{"compound": "antipolar orthorhombic (Pbca) HfO2 with Mg on 6.25% of the cation sites and compensating vacancies on 3.12% of the O sites", "system": "clamped to the polar phase's (111) plane at -2% biaxial strain, in its own lowest orientation, one quasi-random Hf30Mg2O62 cell", "method": "r²SCAN+rVV10", "remark": "not checked against measurements", "shortest edge of the pseudocubic cell [Å]": 4.974, "middle edge of the pseudocubic cell [Å]": 5.040, "longest edge of the pseudocubic cell [Å]": 5.156}
{"compound": "rhombohedral LAO", "space_group": "R-3c", "system": "silicon substitutional on aluminum adjacent to a magnesium substitutional on aluminum, in its lowest form at each charge", "method": "HSE06", "remark": "rough, as the host's stress is far from linear; the supercell may bias an open shell's anisotropy; not checked against measurements", "change in formation energy at a hydrostatic volume change of -1.5% (charge +2, Fermi level at the valence band top) [meV]": 80, "change in formation energy at a hydrostatic volume change of +1.5% (charge +2, Fermi level at the valence band top) [meV]": -85, "change in formation energy at +2% biaxial strain in the (001) plane (charge +2, Fermi level at the valence band top) [meV]": -186, "change in formation energy at -1% strain under uniaxial stress along [100] in the most favourable orientation (charge +2, Fermi level at the valence band top) [meV]": 203, "change in formation energy at +1% strain under uniaxial stress along [100] in the most favourable orientation (charge +2, Fermi level at the valence band top) [meV]": 38}
{"compound": "non-crystalline La2Si2O7", "system": "one Ne atom, at one cell's bottleneck, centred 1.87 Å from the nearest atom of the undisturbed glass, closest contact Ne to O 2.37 Å, at the transition state", "method": "r²SCAN+rVV10", "remark": "a learned potential made the glass; bonds of the glass change; the gas only turns or shifts at the saddle; the top is approximate, as no saddle converged", "Bader charge of Ne [e]": -0.05, "largest displacement of an atom of the glass [Å]": 1.27, "strain energy of the glass [eV]": 0.84}
{"compound": "(001)-oriented monoclinic HfO2 after surface hydroxylation (7.6 × 10¹⁴ OH/cm² in bridging sites)", "system": "surface Hf atom (bonded to 6 O, and to N of the adsorbate; 0.9 Å below the adsorbate-free surface's top heavy atom) beside the adsorbed product of the step O-H* + O-Hf(NMe2)3* → (O)2Hf(NMe2)2* + HNMe2 (earlier: Hf(NMe2)4 binds at O-H and loses NMe2 as HNMe2), coverage 0.95 per nm²", "method": "r²SCAN ΔSCF on r²SCAN+rVV10 geometries", "remark": "its lab check passed, but had no case like this; the product may have lower forms; less sure for a transition metal in a compound", "core-level Hf 4f7/2 binding-energy shift (relative to the substrate's own line) [eV]": -0.05, "initial-state part of the Hf 4f7/2 shift (relative to the substrate's own line) [eV]": -0.14, "final-state (screening) part of the Hf 4f7/2 shift (relative to the substrate's own line) [eV]": 0.09}
{"compound": "initially bare α-MoO3(010), after replacing 1.5 O per nm² by S", "system": "1.29 nm² cell", "method": "r²SCAN+rVV10", "remark": "from a provisional projection; the slab may be too thin", "mean ICOHP of the intact back bonds to O before the modification (surface Mo bonded to 1 S of the added atoms) [eV]": -5.58, "mean ICOHP of the intact back bonds to O after the modification (surface Mo bonded to 1 S of the added atoms) [eV]": -5.65}
{"compound": "clean α-Al2O3(1-102)", "system": "F atom (bonded to Al of the surface; accepting an H bond from O) of reacted HF (split into F (on Al) and H (on O)), coverage 0.82 per nm²", "method": "r²SCAN on r²SCAN+rVV10 geometries", "remark": "other products may be lower", "Bader charge of F (ground state) [e]": -0.86, "Bader charge of F (with the core hole, counting its charge) [e]": -0.01, "adsorbate's gain of Bader electrons with the core hole (which overstates the charge transfer)": 0.15}
{"compound": "hexagonal lanthana", "space_group": "P-3m1", "system": "oxygen vacancy adjacent to a strontium substitutional on lanthanum, charge 0, spin 1/2, on the O site with 6 La at a mean 2.73 Å, about Cs symmetry, nucleus: La with 6 O at 2.30 to 2.72 Å, with the most spin", "method": "PBEsol on HSE06 geometries", "net spin on the atom (in its Voronoi cell) [electrons]": 0.130}
{"compound": "hydroxylated wurtzite ZnO(10-10), with 3.0 terminal OH, 3.0 bridging OH and 3.0 H2O per nm²", "system": "reaction O-H* + ZnEt2 → O-ZnEt* + C2H6 (first ligand exchange), 1.34 nm² cell", "method": "transition-state theory on rev-vdW-DF2//r²SCAN+rVV10", "remark": "r2SCAN+rVV10 missed its lab check on barriers", "log10 of the rate constant of crossing the barrier in s⁻¹ (from the adsorbed state, 100 °C)": 6.7, "log10 of the rate constant of crossing the barrier in s⁻¹ (from the adsorbed state, 200 °C)": 8.1, "log10 of the rate constant of crossing the barrier in s⁻¹ (from the adsorbed state, 300 °C)": 9.1, "log10 of the rate constant of crossing the barrier in s⁻¹ (from the adsorbed state, 400 °C)": 9.7}
{"compound": "bixbyite indium(III) oxide", "space_group": "Ia-3", "system": "interstitial hydrogen adjacent to a carbon substitutional on oxygen, charge 0, spin 1/2, about C1 symmetry, nucleus: O with 4 In at 2.15 to 2.24 Å, 2.94 Å from the atom with the most spin", "method": "HSE06", "remark": "this charge is never the stable one", "isotropic ¹⁷O hyperfine coupling a [MHz]": -38.6, "axial ¹⁷O hyperfine coupling b (A∥ = a + 2b) [MHz]": -14.6, "quadrupole coupling eQVzz/h of ¹⁷O [MHz]": -1.28, "field-gradient asymmetry η": 0.57, "net spin on the atom (in its Voronoi cell) [electrons]": 0.088, "net s spin on the atom (in its PAW sphere) [electrons]": 0.005}
{"compound": "Ca- and Ta-codoped o-Hf0.5Zr0.5O2 (Pca2₁), Ca at 3.12% and Ta at 6.25% of the cation sublattice", "system": "stress-free, one quasi-random Zr15Hf14Ta2CaO64 cell, single domain, axis 1 the long one and 3 along the polarization as counted from fluorite", "method": "HSE06", "remark": "not checked against measurements", "piezoelectric constant d33 [pm/V]": -1.5, "piezoelectric constant d31 [pm/V]": -4.7, "piezoelectric constant d32 [pm/V]": -1.9, "piezoelectric constant d15 [pm/V]": -3.6, "piezoelectric constant d24 [pm/V]": 6.9, "piezoelectric constant d33,f of a clamped film (along c) [pm/V]": -3.33}
{"compound": "the transition state of the gas-phase silylation RuOF4 + SiHCl3 → RuO(SiCl3)F3 + HF", "system": "singlet path", "method": "ωB97X-D3(BJ)", "magnitude of the imaginary frequency [cm-1]": 1275, "Ru-H distance (additional bond between the two reactants) [Å]": 1.73, "Ru-H Mayer bond order (additional bond between the two reactants)": 0.31, "total Hirshfeld charge on the first reactant's atoms [e]": -0.25}
{"compound": "InAlP2", "space_group": "P-4m2", "system": "magnesium substitutional on aluminum", "method": "HSE06", "remark": "may be too deep; not checked against measurements", "transition level above valence band (0/-1) [eV]": 0.16, "transition level below conduction band (0/-1) [eV]": 2.10}